Formula	Space group	System	Theory	Remark	Result
reaction of GeH2Cl2 with H2 to form GeH3Cl and HCl in the gas phase	-	-	ωB97M-V//ωB97X-D3(BJ)	-	reaction enthalpy at 298 K 57.0 kJ/mol; Gibbs energy of reaction at 100 °C and 1 bar 49.7 kJ/mol; Gibbs energy of reaction at 200 °C and 1 bar 48.1 kJ/mol; Gibbs energy of reaction at 300 °C and 1 bar 46.7 kJ/mol; Gibbs energy of reaction at 400 °C and 1 bar 45.4 kJ/mol
TaSi2	No. 180	cadmium substitutional on tantalum	optB86b-vdW on r2SCAN geometries	not checked against measurements	solution energy (against bulk Cd and bulk Ta) 4.32 eV
zincblende BAs	-	silver substitutional on boron	r2SCAN with HSE06 band edges	such peaks were too low in GaN	emission peak if radiative (hole capture at charge -1) 0.87 eV
bare TiN(100)	-	surface N atom (bonded to 5 Ti, and to B of the adsorbate; 0.1 Å below the adsorbate-free surface's top heavy atom) beside the adsorbed product of the step BH3 → BH2* + H*, coverage 0.86 per nm²	RPBE ΔSCF on r2SCAN+rVV10 geometries	its lab check passed, but had no case like this; the product may have lower forms	core-level N 1s binding energy (from the Fermi level, calibrated to one measured line) 397.79 eV; core-level N 1s binding-energy shift (relative to the substrate's own line) 0.57 eV